DFT results

We ran r2SCAN on r2SCAN+rVV10 geometries on an O atom (in C8H21HfN2O2; bonded to C and Hf) of the adsorbed product of the step O-Hf(NEtMe)3* + glycol → O-Hf(NEtMe)2(OCH2CH2OH)* + HNEtMe (earlier: Hf(NEtMe)4 binds at O-H and loses NEtMe as HNEtMe) on α-cristobalite SiO2(101) with 4.9 single silanols per nm² (coverage 0.61 per nm²) (remark: the product may have lower forms) and found that its ground-state Bader charge of O is -1.24 e, its final-state Bader charge of O, including the core-hole charge is -0.71 e and its core-hole-induced increase in the adsorbate's Bader electron count (overestimates CT) is 0.14.

We ran HSE06-D3(BJ)//r2SCAN+rVV10 on the reaction Hf* + DME(g) → Hf(DME)* (DME = 1,2-dimethoxyethane) at a top Hf atom (originally bonded to 4 O and 3 Cl) on chlorinated monoclinic HfO2(-111) surface at a Cl coverage of 9.2 nm⁻² (simulation cell with a 1.31 nm² cross-section parallel to the surface) (remark: not checked against measurements; includes the strain of a crowded layer; may include a rearrangement of the surface) and found that its ΔE_rxn for the ligand-uptake step is -1.13 eV.